Computed values

formula, system, theory, remark, thermodynamic threshold (T = 0 K) [eV]
gas-phase dissociative electron attachment e⁻ + AlMeF2 → AlMeF + F⁻, -, r2SCAN-D4//ωB97X-D3(BJ), not checked against measurements, 3.38
gas-phase dissociative ionization e⁻ + Hf(EtCp)(NMe2)2 → Hf(EtCp)(NMe2) + NMe2⁺ + 2 e⁻, -, B2GP-PLYP-D3(BJ)//ωB97X-D3(BJ), "not checked against measurements; a ground state's spin is unsure; the ion is taken intact, though it has a lower isomer", 12.93
the gas-phase dissociative electron attachment e⁻ + SiHClBr2 → SiClBr2 + H⁻, -, B2GP-PLYP-D3(BJ)//ωB97X-D3(BJ), not checked against measurements, 3.17
gas-phase dissociative electron attachment e⁻ + HfH(NMe2) → Hf(NMe2) + H⁻, -, B2GP-PLYP-D3(BJ)//ωB97X-D3(BJ), not checked against measurements; the spin-orbit correction may lower a closed shell slightly too much, 2.33
Ta(OH) + F⁻ channel of DEA to gaseous TaF(OH), -, r2SCAN-D4//ωB97X-D3(BJ), not checked against measurements; a ground state's spin is unsure, 3.79
MoH2F + F⁻ channel of DEA to gaseous MoH2F2, -, CCSD(T)//ωB97X-D3(BJ), not checked against measurements; a ground state's spin is unsure, 2.03
electron-induced dipolar dissociation of gaseous WF2Cl into Cl⁻ and WF2⁺, -, r2SCAN-D4//ωB97X-D3(BJ), not checked against measurements, 9.00
gas-phase dissociative electron attachment e⁻ + SiF(NMe2)3 → Si(NMe2)3⁻ + F, -, B2GP-PLYP-D3(BJ)//ωB97X-D3(BJ), not checked against measurements, 6.04
dissociative electron capture by S(OH) to form S + OH⁻ in the gas phase, -, CCSD(T)//ωB97X-D3(BJ), not checked against measurements, 1.42
the gas-phase dissociative ionization e⁻ + SnH(OMe) → SnH⁺ + OCH3 + 2 e⁻, -, ωB97M-V//ωB97X-D3(BJ), not checked against measurements, 10.48
the gas-phase dissociative electron attachment e⁻ + GeCl(NH2) → Ge(NH2) + Cl⁻, -, r2SCAN-D4//ωB97X-D3(BJ), not checked against measurements, 0.63
gas-phase dissociative electron attachment e⁻ + SiMe2(nPr) → SiMe(nPr) + CH3⁻, -, B2GP-PLYP-D3(BJ)//ωB97X-D3(BJ), not checked against measurements, 2.72
gas-phase ion-pair formation e⁻ + SiCl2(NHtBu) → SiCl2⁻ + NHtBu⁺ (rearranged) + e⁻, -, PBE0-D3(BJ)//ωB97X-D3(BJ), not checked against measurements, 6.28
gas-phase ion-pair formation e⁻ + GeCl2(NHMe2) → GeCl(NHMe2)⁺ + Cl⁻ + e⁻, -, B2GP-PLYP-D3(BJ)//ωB97X-D3(BJ), not checked against measurements, 6.64
the gas-phase dissociative ionization e⁻ + ZnBrI → ZnBr⁺ + I + 2 e⁻, -, CCSD(T)//ωB97X-D3(BJ), not checked against measurements, 11.90
gas-phase dissociative ionization e⁻ + CoMe(CO)4 → Co(CO)4⁺ + CH3 + 2 e⁻, -, ωB97M-V//ωB97X-D3(BJ), not checked against measurements; far from the other functionals; the double hybrid and the other functionals disagree; a ground state's spin is unsure, 8.62
NiO + H⁻ channel of DEA to gaseous Ni(O)H, -, r2SCAN-D4//ωB97X-D3(BJ), not checked against measurements; a ground state's spin is unsure, 1.37
SeO2Br + Br⁺ + 2e⁻ channel in the electron ionization of gas-phase SeO2Br2, -, ωB97M-V//ωB97X-D3(BJ), not checked against measurements, 13.08
CF3⁺ + AsH2 + 2e⁻ fragmentation channel of gas-phase AsH2(CF3) under electron impact, -, ωB97M-V//ωB97X-D3(BJ), not checked against measurements, 11.67
RhF2⁻ formation from gaseous RhF2(NH2) by electron-induced dipolar dissociation with loss of NH2⁺, -, CCSD(T)//ωB97X-D3(BJ), not checked against measurements; a ground state's spin is unsure, 10.36
gas-phase dissociative electron attachment e⁻ + CH2SiMe3 → SiMe3 + CH2⁻, parent molecule: trimethylsilylmethyl radical, r2SCAN-D4//ωB97X-D3(BJ), not checked against measurements, 3.61
gas-phase ion-pair formation e⁻ + SnMe(SiH3) → SnMe⁺ + SiH3⁻ + e⁻, -, ωB97M-V//ωB97X-D3(BJ), not checked against measurements, 7.48
the gas-phase dissociative electron attachment e⁻ + ZrF4(PH3) → ZrF4⁻ + PH3, -, B2GP-PLYP-D3(BJ)//ωB97X-D3(BJ), not checked against measurements, -0.09
gas-phase dissociative ionization e⁻ + GeHEt → GeH⁺ + C2H5 + 2 e⁻, -, B2GP-PLYP-D3(BJ)//ωB97X-D3(BJ), not checked against measurements, 10.24
RhO + I⁻ channel of DEA to gaseous RhOI, -, PBE0-D3(BJ)//ωB97X-D3(BJ), not checked against measurements, -0.63
gas-phase ion-pair formation e⁻ + SiCpCl → SiCl⁺ + Cp⁻ + e⁻, -, PBE0-D3(BJ)//ωB97X-D3(BJ), not checked against measurements, 8.91
the gas-phase dissociative electron attachment e⁻ + BMe2(AsH3) → BMe(AsH3)⁻ + CH3, -, ωB97M-V//ωB97X-D3(BJ), not checked against measurements; the neutral has a lower form, 3.54
the gas-phase dissociative ionization e⁻ + ZrFCl2 → ZrCl2 + F⁺ + 2 e⁻, -, r2SCAN-D4//ωB97X-D3(BJ), not checked against measurements, 24.35
Zr(OH)3 + F⁺ + 2e⁻ channel in the electron ionization of gas-phase ZrF(OH)3, -, PBE0-D3(BJ)//ωB97X-D3(BJ), not checked against measurements, 23.97
Rh(PF3) + H⁺ + 2e⁻ channel in the electron ionization of gas-phase RhH(PF3), -, B2GP-PLYP-D3(BJ)//ωB97X-D3(BJ), not checked against measurements, 16.30
gas-phase dissociative ionization e⁻ + EtPO3H2 → CH3CH2PO2OH + H⁺ + 2 e⁻, parent molecule: ethylphosphonic acid, PBE0-D3(BJ)//ωB97X-D3(BJ), not checked against measurements, 18.23
gas-phase ion-pair formation e⁻ + ZnCpEt → ZnEt⁺ + Cp⁻ + e⁻, -, r2SCAN-D4//ωB97X-D3(BJ), not checked against measurements, 8.29